Within DFT-LDA, a 2D sheet of ZrVAs2Cl2 is found to have a unit-cell parameter a of 3.357 Å, a length of lattice vector b of 5.931 Å, an average distance from each atom to its closest neighbor of 2.455 Å and a thickness d from the bottommost to the topmost atom of 3.270 Å. GeWS3Se (space group No. 156) (at 3 GPa) was studied in rev-vdW-DF2, where its unit-cell parameter a equals 3.349 Å, its length of lattice vector c equals 11.39 Å, its volumetric mass density equals 6.478 g/cm3, its average distance from each atom to its closest neighbor equals 2.434 Å and its avg. NN distance at the Ge site (6 neighbors) equals 2.449 Å. PbTiO3 (space group Amm2) (-2% biaxial strain in the (100) plane) was studied in DFT (PBE), where its unit-cell parameter a equals 3.968 Å, its length of lattice vector b equals 5.585 Å, its length of lattice vector c equals 5.749 Å, its volumetric mass density equals 7.902 g/cm3, its average distance from each atom to its closest neighbor equals 1.993 Å and its shortest Pb–X distance (X in the first shell) equals 2.446 Å. When unstrained PbTiO3 (macedonite, tetragonal, P4mm) is measured, the density is 7.82 g/cm³ (natural mineral). Within DFT (PBE), ordered InP0.5As0.5 (space group No. 115) (at 2 GPa) is found to have a unit-cell parameter a of 4.247 Å, a length of lattice vector c of 5.994 Å, a volumetric mass density of 5.152 g/cm3, an average distance from each atom to its closest neighbor of 2.585 Å, a shortest P–X distance (X in the first shell) of 2.570 Å and a longest P–neighbour distance in the first coordination sphere of 2.570 Å. Hf2TiVN4 (space group Cmmm) (-1% biaxial strain in the (001) plane) was studied in DFT (PBEsol), where its unit-cell parameter a equals 6.090 Å, its length of lattice vector b equals 8.608 Å, its length of lattice vector c equals 3.107 Å, its volumetric mass density equals 10.44 g/cm3, its average distance from each atom to its closest neighbor equals 2.150 Å and its shortest Hf–X distance (X in the first shell) equals 2.152 Å. GeSi2O6 (space group No. 5) was studied in DFT (PBE), where its unit-cell parameter a equals 8.796 Å, its length of lattice vector b equals 4.995 Å, its length of lattice vector c equals 5.570 Å, its volumetric mass density equals 3.051 g/cm3, its average distance from each atom to its closest neighbor equals 1.645 Å and its cell angle beta (conventional cell) equals 90.66 °. PtCrO2 (space group No. 12) (+3.6% axial strain in the [001] direction) was studied in DFT (PBEsol), where its unit-cell parameter a equals 4.799 Å, its length of lattice vector b equals 2.871 Å, its length of lattice vector c equals 6.529 Å, its volumetric mass density equals 10.70 g/cm3, its average distance from each atom to its closest neighbor equals 1.982 Å and its shortest Pt–X distance (X in the first shell) equals 2.044 Å. Within r2SCAN meta-GGA, Rh is found to have a unit-cell parameter a of 3.804 Å, a volumetric mass density of 12.41 g/cm3 and an average distance from each atom to its closest neighbor of 2.690 Å. When it is measured, a = 3.804 Å (fcc) and the density is 12.4 g/cm³ (cubic).